First-principles data

Crystal	Symmetry	System	Theory	Aggregate shear-wave velocity VS [km/s]	Debye characteristic temperature from elastic data [K]	expt.
La3YAs4	Pm-3m	-	PBEsol	2.678	293.6	-
In2AlP2As	I-4m2, #119	-	LDA	2.779	321.2	-
wurtzite ZnTe	P63mc	-	PBEsol	2.034	222.8	ZnTe (F-43m): Debye temperature = 223 K
Li8SeS3	Pm-3m	-	PET-OMAD-S (machine-learned potential)	3.814	500.9	-
MgGeN2	R3m, #160	under biaxial strain of +0.75% in the (0001) plane	PBEsol	4.017	580.0	-
RbAg3Br4	Pm-3m, #221	-	PBE	1.284	139.8	-
wurtzite BP	P63mc, #186	+3% axial strain in the [0001] direction	PBEsol	7.350	1050	unstrained BP (F-43m): Debye temperature = 985 K
AlBN2	P-4m2, #115	under biaxial strain of +1.5% in the (001) plane	PBEsol	7.253	1183	-
TiCuAl	I4mm	-	PBEsol	3.538	486.0	-
LuScP2O8	I-4m2, #119	-	PBE	3.764	555.5	-
ordered In0.5Ga0.5P	P3m1, #156	-	PBEsol	2.954	345.8	-
TaW3	Cmmm	-	PBEsol	2.643	348.2	-
zinc blende ZnS	-	under biaxial strain of +2.4% in the (001) plane	PBEsol	2.870	354.7	unstrained ZnS (cubic, F-43m): Debye temperature = 315 K (300 K); unstrained ZnS (sphalerite, F-43m): transverse speed of sound = 2.56 km/s
Li2AlZn	F-43m, #216	periodic 1/1 multilayer	PBE	3.727	495.3	-
ordered KI0.25Cl0.75	Pm-3m, #221	-	r2SCAN+D4	1.981	201.2	-
Si2N2O	Cmc21	at 8 GPa	PBEsol	5.479	802.5	-
ordered Mg2Sn0.75Si0.25	Pm-3m, #221	-	PET-OMAD-S (machine-learned potential)	2.833	322.3	-
PtRuAgAl	F-43m, #216	-	PBEsol	2.132	293.1	-
ordered LaSb0.75P0.25	Pm-3m, #221	-	PBEsol	2.336	243.9	-
ordered Cs0.25Rb0.75Br	Pm-3m, #221	-	PBEsol	1.362	130.2	-
ordered KI0.5Br0.5	P4/mmm, #123	-	PBEsol	1.517	147.8	-
Ag2InGaTe4	I-4, #82	-	PBEsol	1.637	173.6	-
ordered Cs0.75K0.25Cl	Pm-3m, #221	-	PET-OMAD-S (machine-learned potential)	1.494	146.2	-
ScTiN2	P4/mmm, #123	-	PET-OMAD-S (machine-learned potential)	5.957	905.0	-